We ran CCSD(T)//ωB97X-D3(BJ) on cleavage of the CrO₂Cl–Cl bond in gas-phase CrO₂Cl₂ (remark: not checked against measurements; some of this molecule's thresholds have a large triples correction; spin-contaminated) and found that its BDE at 0 K is 3.44 eV.
When the gas-phase dissociation SiH2(thf) → SiH2 + THF (thf: tetrahydrofuran) is calculated with B2GP-PLYP-D3(BJ)//ωB97X-D3(BJ) (remark: not checked against measurements), the BDE at 0 K is 0.96 eV.
We ran B2GP-PLYP-D3(BJ)//ωB97X-D3(BJ) on the gas-phase dissociation SnMe3(Me-amd) → SnMe3 + Me-amd (Me-amd: N,N'-dimethylacetamidinato) (remark: not checked against measurements) and found that its BDE at 0 K is 3.29 eV.
We ran CCSD(T)//ωB97X-D3(BJ) on cleavage of the SnCl(OH₂)–Cl bond in gas-phase SnCl₂(OH₂) (remark: not checked against measurements) and found that its BDE at 0 K is 4.15 eV.
We ran B2GP-PLYP-D3(BJ)//ωB97X-D3(BJ) on the gas-phase dissociation GaCpMe2 → GaCpMe + CH3 (remark: not checked against measurements) and found that its BDE at 0 K is 3.11 eV.
When the gas-phase dissociation YCl2(OMe) → YCl2 + OCH3 is calculated with PBE0-D3(BJ)//ωB97X-D3(BJ) (remark: not checked against measurements), the BDE at 0 K is 4.85 eV.
When the gas-phase dissociation TeCl(NMe2) → Te(NMe2) + Cl is calculated with PBE0-D3(BJ)//ωB97X-D3(BJ) (remark: not checked against measurements), the BDE at 0 K is 2.74 eV.
When the removal of OH from gaseous SnF₂(OH) to leave SnF₂ is calculated with r²SCAN-D4//ωB97X-D3(BJ) (remark: not checked against measurements), the BDE at 0 K is 1.72 eV.